Simulation summary

Crystal	Space group	Case	Theory	Remark	Result
TiTaVIr₃Ge₂Bi	No. 8	(301̄)-oriented surface	DFT-r2SCAN	may be polar	γ_surf 1.81 J/m^2
La2ON	I41/amd	-	r2SCAN+rVV10	-	ΔH_f -2.43 eV per atom
Hf₃PbB₄	No. 187	-	DFT-r2SCAN	-	ΔH_f -0.82 eV per atom
TaPtAl	No. 216	neutral vacancy on the Al sublattice, Al-rich limit	DFT-r2SCAN	-	formation energy E_f 4.63 eV
CaBe₂N₂	No. 140	-	r2SCANh	-	mean atomic volume 10.6 A^3/atom
Y₅Ge₄Te	No. 59	-	DFT-PBEsol	-	mean atomic volume 23.2 A^3/atom
Be₃WN₄	No. 31	-	DFT-r2SCAN	-	theoretical min. direct gap 3.67 eV
Hf₂TiO₆	No. 9	-	DFT-r2SCAN	-	shear modulus of elasticity 70 GPa; modulus of elasticity 189 GPa